At the PBEsol level, PdCaO3 (P6322, hexagonal) shows a static dielectric constant ε_0 of 11.
At the PBEsol level, BiLaRb2Te4 (P2/m, monoclinic) shows a static dielectric constant ε_0 of 21.
At the r2SCAN level, Zn4CdS3Se2 (R3m, rhombohedral) shows a static dielectric constant ε_0 of 9.
At the r2SCAN level, Ta2La4Na2S11O (P1, triclinic) (pressurized to 1.5 GPa) shows a static dielectric constant ε_0 of 26.
According to r2SCAN, TiAg3LiSe4 (P-43m, cubic) has a static dielectric constant ε_0 of 13.
At the r2SCAN+D3(BJ) level, VNaK2O8 (I-42m, tetragonal) shows a static dielectric constant ε_0 of 12.
According to PBEsol, SrHfO3 (Cmcm) (-1.5% biaxial strain in the (010) plane) has a static dielectric constant ε_0 of 34. As measured, unstrained SrHfO3 (Pnma) has a static permittivity of 19 (approximate value).
According to r2SCAN, MgBeSe2 (P-4m2, tetragonal) has a static dielectric constant ε_0 of 8.
According to PBEsol, SrKP (F-43m, cubic) has a static dielectric constant ε_0 of 10.
At the r2SCAN level, PtZnMgO4 (Imma, orthorhombic) shows a static dielectric constant ε_0 of 9.
At the PBEsol level, PtLiRbF6 (P312, trigonal) shows a static dielectric constant ε_0 of 5.
According to PBEsol, AlCd2NaS4 (I-42m, tetragonal) has a static dielectric constant ε_0 of 8.
At the PBEsol level, Ga4Al3P7 (R3m) shows a static dielectric constant ε_0 of 12.
At the PBEsol level, Ba2AgAs (Fm-3m) (remark: doubtful) shows a static dielectric constant ε_0 of 54.
At the PBEsol level, CsScSTe (R3m) (remark: doubtful) shows a static dielectric constant ε_0 of 17.
According to PBEsol, NaLiGeF6 (P312) has a static dielectric constant ε_0 of 5.
According to PBEsol, Sc2GaAlN4 (P4/mmm) (remark: doubtful) has a static dielectric constant ε_0 of 92.
According to PBEsol, MoSnO4 (P213) (+3% biaxial strain in the (001) plane) has a static dielectric constant ε_0 of 20.
At the PBEsol level, AlAgSiS4 (I-4, tetragonal) ((001) in-plane biaxial strain of -0.5%) shows a static dielectric constant ε_0 of 8.
At the PBEsol level, Zn3Be2Se5 (R3m, rhombohedral) shows a static dielectric constant ε_0 of 9.
At the PBEsol level, Sr4Te2BrCl3 (Cm) shows a static dielectric constant ε_0 of 9.
According to PBEsol, Al4GeO8 (C2/m, monoclinic) has a static dielectric constant ε_0 of 9.
At the r2SCAN+D3(BJ) level, Cs6OS2 (P-3m1) shows a static dielectric constant ε_0 of 18.
According to r2SCAN+D3(BJ), Li2LaAlO4 (I-42m) (+2.4% biaxial strain in the (110) plane) has a static dielectric constant ε_0 of 14.